{"formula": "Zr on Si's site near the interface of orthorhombic Hf0.5Zr0.5O2(100) on amorphous SiO2", "case": "1.5 Å into the amorphous SiO2 from interface 1, at a site bonded to 4 O", "xc": "r²SCAN", "remark": "one site in one model; shallow levels aren't counted", "stable charge across the gap of orthorhombic Hf0.5Zr0.5O2 [e]": 0.00}